With PBEsol on r²SCAN geometries, we obtain for N on O's site (1.2 Å outside the electrode's outer plane; nearest its centre are N at 0.0 Å, Al at 1.8 Å and W at 2.0 Å) in a stack of amorphous Al2O3 between W(110) electrodes with 6.2 more O per nm² (remark: atoms' shifts narrowly missed their lab check; one small model of the interface; the stack has a lower, rebuilt form) a defect-induced initial-state ΔE_B(Al 2p) for one atom at a distance of 1.8 Å from the defect center of -0.45 eV, a defect-induced initial-state ΔE_B(W 4f) for one atom at a distance of 2.0 Å from the defect center of -0.07 eV, a mean initial-state W 4f core-electron binding energy shift (ΔCEBE) induced by the defect on 2 atoms lying 2.1 Å from its centre of -0.11 eV, a defect-induced initial-state ΔE_B(O 1s) for one atom at a distance of 2.6 Å from the defect center of -0.13 eV, a defect-induced initial-state ΔE_B(O 1s) for one atom at a distance of 2.8 Å from the defect center of -0.17 eV and a defect-induced initial-state ΔE_B(O 1s) for one atom at a distance of 2.9 Å from the defect center of -0.05 eV.
With PBEsol on HSE06 geometries, we obtain for an O vacancy with 2 N in place of 2 O beside it (charge +3; spin moment 1 μB; 0.8 Å into the amorphous Al2O3 from the interface; nearest its centre are N at 0.2 Å, N at 1.3 Å and Al at 1.9 Å) in a stack of Al₂O₃ on InGaZn₄O₇ (both amorphous) (remark: atoms' shifts narrowly missed their lab check; one small model of the interface; includes a wider rearrangement of the stack; atoms move off their sites) a defect-induced initial-state ΔE_B(Al 2p) for one atom at a distance of 1.9 Å from the defect center of 1.27 eV, a defect-induced initial-state ΔE_B(Zn 2p) for one atom at a distance of 2.0 Å from the defect center of 1.14 eV, a defect-induced initial-state ΔE_B(Al 2p) for one atom at a distance of 2.1 Å from the defect center of 0.61 eV, a defect-induced initial-state ΔE_B(O 1s) for one atom at a distance of 2.8 Å from the defect center of 0.96 eV, a defect-induced chemical shift of the aluminum 2p binding energy (initial state, one atom, lower-valued of 2 environments at 2.9 Å from the defect centre) of 0.83 eV and a defect-induced initial-state Al 2p binding-energy shift for one atom 2.9 Å from the defect center (higher-valued of 2 site types at that distance) of 1.05 eV.
Calculations on a Si dangling bond (backed by three Si) with P in place of the Si (charge 0; 0.7 Å into the Si from the interface; nearest its centre are P at 0.0 Å, Si at 2.3 Å and Si at 2.3 Å) in a stack of Al₂O₃-covered Si(001) with PBEsol on HSE06 geometries (remark: atoms' shifts narrowly missed their lab check; one small model of the interface) yield a defect-induced initial-state ΔE_B(Al 2p) for one atom at a distance of 4.0 Å from the defect center of -0.07 eV.
With PBEsol on HSE06+D3(BJ) geometries, we obtain for a regular Sn-Al bond with added H (charge +1; 0.3 Å into the SnO from the interface; nearest its centre are Al at 1.3 Å, O at 1.7 Å and H at 1.8 Å) in a stack of a-Al₂O₃ on SnO(001) (remark: atoms' shifts narrowly missed their lab check; one small model of the interface; the passivant doesn't stay bonded at the defect; the named bond stays whole, and another breaks) a defect-induced initial-state ΔE_B(Al 2p) for one atom at a distance of 1.3 Å from the defect center of 0.52 eV, a defect-induced initial-state ΔE_B(O 1s) for one atom at a distance of 1.7 Å from the defect center of 1.48 eV, a defect-induced initial-state ΔE_B(Sn 3d) for one atom at a distance of 1.9 Å from the defect center of 0.07 eV, a defect-induced initial-state ΔE_B(O 1s) for one atom at a distance of 2.4 Å from the defect center of 0.54 eV, a defect-induced initial-state ΔE_B(O 1s) for one atom at a distance of 2.8 Å from the defect center of 0.37 eV and a defect-induced chemical shift of the oxygen 1s binding energy (initial state, one atom, lower-valued of 2 environments at 2.9 Å from the defect centre) of 0.09 eV.
With PBEsol on HSE06 geometries, we obtain for an O vacancy with added 2 H (charge +4; 2.4 Å into the amorphous Al2O3 from the interface; nearest its centre are H at 0.7 Å, O at 1.1 Å and Al at 2.0 Å) in a stack of Al₂O₃ on SiO₂ (both amorphous) (remark: atoms' shifts narrowly missed their lab check; one small model of the interface; includes a wider rearrangement of the stack; an unsure alignment; atoms move off their sites; the passivant doesn't stay bonded at the defect) a defect-induced initial-state ΔE_B(Al 2p) for one atom at a distance of 3.7 Å from the defect center of 2.24 eV, a defect-induced initial-state ΔE_B(Si 2p) for one atom at a distance of 3.8 Å from the defect center of 2.38 eV, a defect-induced initial-state ΔE_B(O 1s) for one atom at a distance of 3.8 Å from the defect center of 1.37 eV, a defect-induced initial-state ΔE_B(Si 2p) for one atom at a distance of 3.9 Å from the defect center of 1.67 eV, a defect-induced initial-state ΔE_B(Al 2p) for one atom at a distance of 4.2 Å from the defect center of 0.72 eV and a defect-induced initial-state ΔE_B(O 1s) for one atom at a distance of 4.5 Å from the defect center of 2.42 eV.